First-principles data

| Crystal | Symmetry | Case | Theory | Mean distance to the nearest neighbour [Å] | Distance between the film's outermost nuclei [Å] | Shortest distance between two atoms [Å] |
|---|---|---|---|---|---|---|
| Cu2HfS3 | C2/m | (110) surface, 10.8 Å film | r2SCAN | 2.275 | 10.92 | 2.211 |